{"compound": "Zr3CP", "space_group": "Cmcm", "method": "BLYP", "DOS near E_F (about ±0.2 eV) [states/eV per atom]": 0.430}